{"compound": "RuAl(110) with 9.0 F per nm² on its terrace", "system": "etch step *RuF4 + *F → RuF5(g) (the Ru is an adatom, and takes F from the terrace), 1.00 nm² slab cell", "method": "rev-vdW-DF2//r2SCAN+rVV10", "remark": "not checked against measurements; its electronic state is in doubt; r2SCAN+rVV10's magnetism here may be an artefact; the initial surface has a lower form", "E_rxn to the adsorbed product (lowest-energy configuration found) [eV]": 0.24}
{"compound": "intermediate in the aqueous cleavage of the Si-H bond of SiH3-H by NH2O⁻", "system": "3 further explicit waters, etchant at 1 mol/L, associative path; at this point: adduct", "method": "B3LYP-D4/C-PCM", "Si–H distance to the leaving group [angstrom]": 1.502, "length of the new Si-O bond [angstrom]": 1.942, "bond angle between the newly attached and departing groups [°]": 88}
{"compound": "Re/1T-SnS2 monolayer with one upper-face S monovacancy (one Re atom, no substrate)", "method": "r2SCAN+rVV10", "remark": "this method missed its lab check; a lower state that displaces an atom of the sheet isn't counted", "−ΔE_ads at the most stable site, relative to the free atom [eV]": 5.66, "most favorable site energy measured from bulk rhenium [eV]": 2.30, "energy of the most strongly bound site measured from the adatom state on the pristine sheet [eV]": -0.94}
{"compound": "clean Ir(111) surface", "system": "surface Ir atom (bonded to 9 Ir, and to Ti and I of the adsorbate; 0.1 Å above the adsorbate-free surface's top heavy atom; one of 3 alike) beside intact adsorbed TiI4, adsorbed at a surface density of 0.98 × 10¹⁴ per cm²", "method": "r2SCAN on r2SCAN+rVV10 geometries", "remark": "partly dissociated, with a bond stretched by over 18%; at best metastable, as a reacted form is lower", "ground-state QTAIM charge of Ir [e]": -0.24, "q_Bader(Ir) with the core hole (hole charge included) [e]": -0.36, "range of initial-state Ir 4f7/2 core-level shifts among like atoms (max − min) [eV]": 0.10}
{"compound": "V2AlC", "space_group": "P63/mmc", "system": "N trapped at a vacancy of Al, N next to 2 Al and 2 V", "method": "DFT (r2SCAN)", "remark": "rough, from a coarse k-mesh", "defect relaxation volume [Å3]": 0.2}
{"compound": "antiparallel bilayer of GaSe-type InS on ZrSe2 sliding from AbC AccA to AbC BaaB stacking", "system": "stacking sequence read from the bottom up, capital letters denote anions, lattice-matched by strain", "method": "rev-vdW-DF2", "remark": "not checked against measurements", "in-plane lattice parameter a [angstrom]": 3.823, "electrostatic potential step change (top − bottom, in vacuum) [mV]": -59.1, "switchable 2D polarization (half the absolute change in out-of-plane dipole moment per unit area) [pC/m]": 0.262}
{"compound": "cubic Y2O3", "system": "Al at the Y position, +1 charge state, C1 symmetry, close to C2", "method": "DFT (r2SCAN)", "average distance between the defect Al atom and 4 neighboring O atoms [angstrom]": 1.852, "net μ_spin [μ_B]": 1}
{"compound": "α-Al2O3", "system": "Cd at the Al position, charge +1, spin 1, about C3 symmetry, nucleus: Al with 6 O at 1.82 to 1.96 Å, 1.9 Å from the atom with the most spin, mean of 3 alike", "method": "hybrid DFT (HSE06)", "quadrupole coupling constant C_Q(²⁷Al) [MHz]": -2.86, "asymmetry parameter of the electric-field-gradient (EFG) tensor": 0.35, "site spin magnetisation (Voronoi-cell integration) [electrons]": -0.005, "s-orbital spin population in the atom's PAW sphere [electrons]": -0.001, "spin-up minus spin-down p occupation in the atom's PAW sphere [electrons]": -0.002, "N_d↑ − N_d↓ in the atom's PAW sphere [electrons]": -0.001}
{"compound": "baddeleyite-type HfO2", "system": "C–La complex (C_O–La_Hf), charge 0, spin 1/2, on the O site with 4 Hf at a mean 2.20 Å, about C1 symmetry, nucleus: Hf with 6 O at 2.00 to 2.35 Å and 1 C at 2.13 Å, 2.13 Å from the atom with the most spin", "method": "hybrid DFT (HSE06)", "remark": "the isotropic part lacks core polarization", "Hf-177 isotropic HFCC [MHz]": -15.3, "¹⁷⁷Hf anisotropic hyperfine parameter b (A∥ = a + 2b) [MHz]": 1.04}
{"compound": "amorphous indium-gallium oxide (1:5 In:Ga)", "system": "O atom (bonded to 1 In and 2 Ga; 3.40 Å from the defect) at an O vacancy holding two H (charge +2; as one H on metal and a hydroxyl; the missing O was bonded to 1 In and 2 Ga; nearest metals Ga at 1.8 Å, Ga at 1.9 Å, In at 2.3 Å, Ga at 3.1 Å and Ga at 3.3 Å)", "method": "DFT (r2SCAN)", "remark": "such values missed their lab check; a learned potential made the glass", "¹⁷O quadrupole coupling constant (C_Q) [MHz]": 3.48, "EFG tensor asymmetry": 0.57}
{"compound": "MoP", "space_group": "P-6m2", "system": "Os migration by the vacancy mechanism, on P's site, paired with a vacancy of P", "method": "PBEsol on r2SCAN geometries", "remark": "not checked against measurements; the host rearranges differently round the pair and the lone vacancy", "binding energy of the solute–vacancy pair (positive values mean binding) [eV]": 1.04}
{"compound": "unpassivated germanium (100) in the p(2×2) tilted-dimer structure", "system": "surface Ge atom (bonded to 3 Ge, and to C of the adsorbate; 0.7 Å below the adsorbate-free surface's top heavy atom) beside reacted W(CO)6 (split into C5O5W (on Ge) and CO (on Ge)), adsorbed at a surface density of 0.78 × 10¹⁴ per cm²", "method": "PBEsol ΔSCF on r2SCAN+rVV10 geometries", "remark": "its lab check passed, but had no case like this; a 3p hole stands in for the 3d one; other products may be lower", "BE(Ge 3d5/2) relative to E_vac of the surface prior to adsorption (single-line experimental calibration) [eV]": 34.36, "Ge 3d5/2 CLS relative to the substrate component [eV]": 0.54}
{"compound": "4H-SiC", "system": "As–Cl complex (As_Si–Cl_C), lowest-energy configuration for each charge state", "method": "hybrid DFT (HSE06)", "remark": "not checked against measurements", "ΔE^f (q = 0, hydrostatic, ΔV/V_0 = -1.5%) [meV]": 365, "ΔE^f (q = 0, hydrostatic, ΔV/V_0 = +1.5%) [meV]": -360, "ΔE_form (-2% biaxial strain, (001) plane, q = 0) [meV]": 805, "ΔE_form (+2% biaxial strain, (001) plane, q = 0) [meV]": -880, "formation enthalpy change of the defect in charge state 0 with uniaxial loading along [100] to -1% strain, preferred orientation [meV]": 128, "formation enthalpy change of the defect in charge state 0 with uniaxial loading along [100] to +1% strain, preferred orientation [meV]": -193}
{"compound": "TiSi2", "space_group": "Cmcm, No. 63", "system": "S interstitial migration, path involves Si kick-out, forming S_Si", "method": "r2SCAN+rVV10 on rescaled r2SCAN geometries", "remark": "not checked against measurements; an unconverged hop may be higher", "diffusion barrier in the (010) plane without zero-point correction [eV]": 0.86, "diffusion barrier in the (010) plane with r2SCAN zero-point correction [eV]": 0.83}
{"compound": "Zr substituting on the Cu site at the (211) twin interface in the θ phase CuAl2", "system": "Cu substitutional site, 3.6 Å off the boundary plane, 1 solute/0.74 nm²", "method": "DFT (r2SCAN)", "remark": "not checked against measurements; a lower, rearranged form isn't counted", "ΔE_seg from a substitutional site in bulk CuAl2 (negative = attractive) [eV]": -0.39}
{"compound": "TaCl5 adsorbed on the clean β-Si3N4(0001) surface", "system": "molecular adsorbate, areal density 0.67 nm⁻²", "method": "HSE06-D3//r2SCAN+rVV10", "remark": "not checked against measurements; partly dissociated, with a bond stretched by over 18%; the surface is metastable, as it has a lower form", "adsorption energy, defined as E(adsorbate/surface) − E(surface) − E(free adsorbate) [eV]": -5.00}
{"compound": "polar orthorhombic (Pca21) HfO2 with Ba on 3.12% of the cation sites and Ta on 6.25% of the cation sites", "system": "stress-free, one quasi-random Hf29Ta2BaO64 cell, uniform polarization reversal with oxygen crossing the cation planes, through Pbcm", "method": "r2SCAN+rVV10", "average relative displacement of anions and cations on polarization reversal [angstrom]": 0.689, "average dynamical charge per anion along the switching path [e]": -2.04}
{"compound": "an extra O atom in amorphous Zr41Si11N48", "system": "mean over cells, most stable site half filled in equilibrium with ideal triplet O2 gas", "method": "PBEsol on rescaled r2SCAN geometries", "remark": "not checked against measurements; a most stable site has a host atom moved to another place, and a lower one may have been missed; the glass itself settled at a site, which makes this unsure; a site's energy may be too low, if the glass itself settled; a learned potential made the glass", "log10 of the gas pressure in bar at 25 °C": -155.9, "log10 of the gas pressure in bar at 100 °C": -122.6, "log10 of the gas pressure in bar at 400 °C": -63.8}
{"compound": "InAs", "space_group": "F-43m, No. 216", "system": "cleavage fracture on (100) planes, cleavage between adjacent In and As planes spaced 1.53 Å apart", "method": "DFT (r2SCAN)", "remark": "on a k-mesh that may miss the band edges", "calculated bandgap at a rigid opening displacement of 1.4 Å [eV]": 0.00, "calculated bandgap at a rigid opening displacement of 1.9 Å [eV]": 0.00, "calculated bandgap at a rigid opening displacement of 2.6 Å [eV]": 0.00, "calculated bandgap at a rigid opening displacement of 3.6 Å [eV]": 0.00}
{"compound": "transition state for the gas-phase abstraction reaction Pt(CH3)2(CO)2 + Cl → Pt(CH2)(CH3)(CO)2 + HCl", "system": "via the spin-doublet route", "method": "ωB97X-D3(BJ)", "imaginary frequency magnitude [cm⁻¹]": 904, "sum of Hirshfeld atomic charges Σq over the fragment from reactant 1 [e]": 0.23, "summed atomic spin populations Σρ_spin of the reactant 1 fragment": 0.63}
{"compound": "Zn2SnO4 (P4122) doped with 3.1×10^21 cm^-3 Mo on Zn sites (12.5% substitution)", "system": "ordered neutral dopants, site CN = 6 (O neighbors), undoped-host lattice (r2SCAN), w/o SOC", "method": "TASK on r2SCAN geometries", "remark": "the same calculation in HSE06 missed its lab check", "optical effective mass for E ∥ c (pure host, rigid bands, equal electron count) [mₑ]": 0.599, "optical effective mass perpendicular to the c axis (undoped host, rigid bands, same electron concentration) [mₑ]": 0.630}
{"compound": "ZnO", "system": "Pd at the Zn position, charge +1, spin 3/2, about C3v symmetry, nucleus: Pd with 4 O at 2.03 to 2.06 Å, part of the defect and with the most spin", "method": "hybrid DFT (HSE06)", "remark": "transition-metal guests' couplings missed their lab check; the orbital term is left out, and may be large", "Pd-105 anisotropic hf coupling b (A_parallel = a_iso + 2b) [MHz]": 1.90}
{"compound": "pre-abstraction complex for Ti(CH3)Cl3 + SiCl3 → Ti(CH3)Cl2 + SiCl4 (gas phase)", "system": "doublet state", "method": "PBE0-D3(BJ)//ωB97X-D3(BJ)", "remark": "not checked against measurements", "enthalpy at 298 K with respect to the infinitely separated reactants [kJ mol⁻¹]": -24.4}
{"compound": "Mo substituting for Al at the coincidence interface of NiAl(110) with bcc Ta(110)", "system": "one solute atom per 0.70 nm², matched at 2:3 surface cells, rotated by 0°, Ta strained by 0.1% and 0.1%", "method": "DFT (r2SCAN)", "remark": "not checked against measurements; an idealized interface, with no sites tried inside the Ta", "energy of the solute at its most stable segregation site minus that on a substitutional site in bulk NiAl [eV]": -0.65}
{"compound": "α-quartz SiO2(10-10) with 7.6 vicinal silanols per nm² and adsorbed CO", "system": "molecular adsorbate, areal density 0.76 nm⁻²", "method": "r2SCAN+rVV10", "min. nonbonded d(C···H), C in adsorbate, H in surface [angstrom]": 2.08, "largest Δd(C-O) on adsorption [angstrom]": -0.003}
{"compound": "(111) surface of TiN with a full NH overlayer where the next nitrogen layer would lie", "system": "Al atom (bonded to 2 C and Cl, and to N of the surface) of intact adsorbed AlMe2Cl, adsorbed at a surface density of 1.08 × 10¹⁴ per cm²", "method": "r2SCAN ΔSCF on r2SCAN+rVV10 geometries", "remark": "its lab check passed, but had no case like this; an idealized termination; its calibration, in a metal, may not carry over; a bond of the surface opens", "E_B(Al 2p3/2) (E_F = 0, calibrated to one experimental line) [eV]": 73.06}
{"compound": "reaction Mo((CH3)3CN)2(N(CH3)2)2* → Mo((CH3)3CN)2(CH3NCH2)(N(CH3)2)* + H* on Si-terminated tetragonal MoSi2(112) precovered with 3.6 I per nm²", "system": "slab cell with a surface area of 1.65 nm²", "method": "r2SCAN+rVV10//rev-vdW-DF2", "remark": "the same calculation in rev-vdW-DF2 missed its lab check on clean surfaces' barriers; any barrier to entering the layer is left out", "apparent activation energy relative to the gas-phase reactant [eV]": -1.40}
{"compound": "Cu", "space_group": "Fm-3m, No. 225", "system": "Zn_Cu-H_i pair, supercell with 108 lattice sites", "method": "PBEsol on rescaled r2SCAN geometries", "remark": "not checked against measurements", "maximum binding energy among the configurations examined (attraction positive) [eV]": 0.006}
{"compound": "rutile SnO2", "space_group": "P42/mnm, No. 136", "system": "Ir at the Sn position, charge +2, spin 1/2, about D2h symmetry, nucleus: Ir with 6 O at 1.87 to 1.95 Å, part of the defect and with the most spin", "method": "hybrid DFT (HSE06)", "remark": "transition-metal guests' couplings missed their lab check; the orbital term is left out, and may be large; the isotropic part lacks core polarization; in a test radical the isotropic part was over 25% off the all-electron value", "anisotropic ¹⁹³Ir hyperfine constant b (A∥ = a + 2b) [MHz]": -19.1}
{"compound": "h-BN", "space_group": "P63/mmc, No. 194", "system": "C–Mg complex (C_N–Mg_B), at the measured lattice, charge +1, spin 1/2, about Cs symmetry, nucleus: N with 2 B at 1.44 Å and 1 Mg at 2.01 Å, with the most spin, mean of 2 alike", "method": "hybrid DFT (HSE06)", "¹⁴N A-tensor eigenvalue of smallest magnitude [MHz]": 25.6, "¹⁴N HFC principal value A_ii (second largest in magnitude) [MHz]": 27.1, "¹⁴N HFC tensor principal value of greatest magnitude [MHz]": 100, "core-polarization contribution to the ¹⁴N isotropic hyperfine coupling constant [MHz]": -24.4}
{"compound": "subsurface interstitial N under the Pt(111) surface", "system": "the most weakly bound atom of an adsorbed layer of 10.6 N atoms/nm² (5 per cell), with the others left on the surface, most stable site up to 2.15 Å deep", "method": "rev-vdW-DF2", "ν_min(N) (lowest of 3 modes, fixed host) [cm⁻¹]": 534, "middle of three vibrational eigenfrequencies with only the N atom free to move [cm⁻¹]": 605, "N local vibrational mode (LVM) frequency, highest of three, host frozen [cm⁻¹]": 632}
{"compound": "amorphous In-Ga-Zn-O (In:Ga:Zn = 3:2:1)", "system": "O atom (of a hydroxyl; neighbours Zn at 2.04 Å (which has 5 O), Zn at 2.15 Å (3 O), In at 2.51 Å (6 O); H at 0.993 Å; 0.99 Å from the defect) at interstitial H (charge -1; as a hydroxyl; nearest metals Zn at 2.2 Å, Zn at 2.4 Å, Zn at 2.5 Å, In at 3.0 Å and In at 3.1 Å)", "method": "HSE06 ΔSCF on r2SCAN geometries", "remark": "a learned potential made the glass; the structure isn't a minimum in HSE06; it may ionize in a larger cell; metals trap two of the electrons, and in HSE06 such forms are almost never as stable as charge +1; without the cell's charged background, about 0.2 eV higher per unit of positive charge", "O 1s core-level binding energy shift relative to the O average in the defect-free film [eV]": 0.49}